Calculated properties

rutile HfO2, +2% isotropic strain within the (001) plane by PET-MAD-S 1.6+D3(BJ) (machine-learned potential) -> elastic strain energy 11.25 meV/atom, avg. in-plane stress (+ = tension) 7.026 GPa
LaPt4In (F-43m), -1% biaxial strain in the (001) plane by MACE-MPA-0 (machine-learned potential) -> elastic strain energy 2.064 meV/atom, avg. in-plane stress (+ = tension) -1.741 GPa
Cd5S3Se2 (R3m), +3% biaxial strain in the (0001) plane, other dimensions held by Stillinger-Weber (force field) -> elastic strain energy 19.97 meV/atom, avg. in-plane stress (+ = tension) 3.897 GPa
SnHgTeSe, sheet, -0.75% uniaxial strain in its plane, at right angles to a shortest lattice vector by DFT-PBE -> elastic strain energy 0.397 meV/atom, uniaxial membrane stress (negative in compression) -0.306 N/m
Hf4C3N (Pm-3m), (001) in-plane biaxial strain of +2.4%, no out-of-plane cell relaxation by CHGNet 0.3.0 (machine-learned potential) -> elastic strain energy 25.42 meV/atom, avg. in-plane stress (+ = tension) 11.87 GPa
Sr2TiRuO6 (P4/mmm), +2.4% isotropic strain within the (100) plane by PET-OMat-S (machine-learned potential) -> elastic strain energy 12.87 meV/atom, avg. in-plane stress (+ = tension) 6.685 GPa
CsLaAl2Ge2 (Pmm2), (001) in-plane biaxial strain of +2.4%, no out-of-plane cell relaxation by DFT-PBE (remark: doubtful) -> elastic strain energy 9.000 meV/atom
In2GaAlN4 (P3m1), -1.6% isotropic strain within the (0001) plane by GFN1-xTB (tight binding) -> elastic strain energy 3.879 meV/atom, avg. in-plane stress (+ = tension) -2.677 GPa
CsPbCl2Br (P4/mmm), +1.2% isotropic strain within the (100) plane by DFT-PBE -> elastic strain energy 1.713 meV/atom, avg. in-plane stress (+ = tension) 0.570 GPa
BiScO3 (R3c), -1.5% isotropic strain within the (0001) plane by DFT-PBEsol -> elastic strain energy 5.492 meV/atom, avg. in-plane stress (+ = tension) -4.412 GPa
WGeSi (I4mm), +1% isotropic strain within the (001) plane by PET-OMAD-S (machine-learned potential) -> elastic strain energy 3.799 meV/atom, avg. in-plane stress (+ = tension) 4.227 GPa
TiO2 (Fd-3m), -1.2% biaxial strain in the (001) plane by DFT-PBEsol -> elastic strain energy 1.446 meV/atom, avg. in-plane stress (+ = tension) -0.741 GPa
Cu7Al (R-3m), -2.4% isotropic strain within the (11-20) plane by PET-MAD-S 1.6 (machine-learned potential) -> elastic strain energy 10.94 meV/atom, avg. in-plane stress (+ = tension) -6.062 GPa
SnGeSb4Se8 (Cm), (010) in-plane biaxial strain of +3%, no out-of-plane cell relaxation by PET-OMat-S (machine-learned potential) -> elastic strain energy 3.849 meV/atom, avg. in-plane stress (+ = tension) 0.569 GPa
MgBeO2 (P3m1), uniaxially strained by +0.5% along [1-100] by SevenNet-0 (machine-learned potential) -> elastic strain energy 0.092 meV/atom, uniaxial tensile stress (negative in compression) 0.609 GPa
Y3Sc2InN6 (Cm), +2% isotropic strain within the (001) plane by DFT-PBEsol -> elastic strain energy 11.59 meV/atom, avg. in-plane stress (+ = tension) 7.080 GPa